Within DFT-PBE, wurtzite carborundum is found to have a theoretical smallest direct gap of 3.979 eV. As measured, SiC (3C, F-43m) has a smallest direct gap of 6.0 eV (298 K).
Al2AsSb [F-43m, no. 216] was studied in WC (remark: doubtful: it includes the strain energy of another functional's geometry), where its energy relative to the P-4m2 order equals 6.243 meV/atom.